Calculated properties

r2SCAN run on trigonal Hf1 N3 Ti1 Zr1 in No. 151, H interstitial (H_i) finished: H–host binding energy for a single guest atom = -1.57 eV, excess volume of the cell with one added H atom over the pristine cell = 2.7 Å³, M_tot(host cell + one H atom) − M_tot(host cell) = 0.22 Bohr magnetons
r2SCAN run on hexagonal Co3 Ge1 Mg2 in No. 194, H interstitial (H_i) finished: H–host binding energy for a single guest atom = 0.08 eV, excess volume of the cell with one added H atom over the pristine cell = 3.5 Å³, M_tot(host cell + one H atom) − M_tot(host cell) = 0.74 Bohr magnetons, net magnetic moment reduction caused by one added H atom = -0.74 Bohr magnetons
r2SCAN run on trigonal Pt1 Sn4 in No. 152, H interstitial (H_i) finished: H–host binding energy for a single guest atom = -0.79 eV, excess volume of the cell with one added H atom over the pristine cell = 1.6 Å³, M_tot(host cell + one H atom) − M_tot(host cell) = 0.00 Bohr magnetons
r2SCAN+rVV10 run on trigonal Cr5 Sc1 Te9 in No. 147, H interstitial (H_i) finished: H–host binding energy for a single guest atom = -0.88 eV, excess volume of the cell with one added H atom over the pristine cell = 6.5 Å³, M_tot(host cell + one H atom) − M_tot(host cell) = 0.85 Bohr magnetons
r2SCAN run on cubic N4 Sc3 Zr1 in No. 221, H interstitial (H_i) finished: H–host binding energy for a single guest atom = -1.55 eV, excess volume of the cell with one added H atom over the pristine cell = 3.3 Å³, M_tot(host cell + one H atom) − M_tot(host cell) = 0.00 Bohr magnetons
r2SCAN run on monoclinic Co8 Fe1 Ta3 in No. 12, H interstitial (H_i) finished: H–host binding energy for a single guest atom = 0.28 eV, excess volume of the cell with one added H atom over the pristine cell = 0.8 Å³, M_tot(host cell + one H atom) − M_tot(host cell) = -0.99 Bohr magnetons, net magnetic moment reduction caused by one added H atom = 0.99 Bohr magnetons
r2SCAN run on MnP-type IrSi in Pnma, interstitial H finished: H–host binding energy for a single guest atom = -0.58 eV, excess volume of the cell with one added H atom over the pristine cell = 4.8 Å³, M_tot(host cell + one H atom) − M_tot(host cell) = 0.00 Bohr magnetons
r2SCAN run on LaNi4B in P6/mmm, interstitial H finished: H–host binding energy for a single guest atom = 0.33 eV, excess volume of the cell with one added H atom over the pristine cell = 2.7 Å³, M_tot(host cell + one H atom) − M_tot(host cell) = 0.00 Bohr magnetons
r2SCAN run on orthorhombic Gd1 Li1 O4 Si1 in No. 62, H interstitial (H_i) finished: H–host binding energy for a single guest atom = -2.40 eV, excess volume of the cell with one added H atom over the pristine cell = 7.0 Å³, M_tot(host cell + one H atom) − M_tot(host cell) = 1 Bohr magnetons
BEEF-vdW run on cubic Hg1 Pt4 Sn7 in No. 215, H interstitial (H_i) (remark: in a cell of 12 atoms) finished: H–host binding energy for a single guest atom = -0.89 eV, excess volume of the cell with one added H atom over the pristine cell = 9.4 Å³
r2SCAN run on fluorite-type nickel disilicide, H interstitial (H_i) finished: H–host binding energy for a single guest atom = -1.75 eV, excess volume of the cell with one added H atom over the pristine cell = 1.0 Å³, M_tot(host cell + one H atom) − M_tot(host cell) = 0.00 Bohr magnetons
r2SCAN run on tetragonal As15 Hf4 Mg4 Sc8 Te1 in No. 99, H interstitial (H_i) finished: H–host binding energy for a single guest atom = -0.95 eV, excess volume of the cell with one added H atom over the pristine cell = 3.8 Å³, M_tot(host cell + one H atom) − M_tot(host cell) = 0.00 Bohr magnetons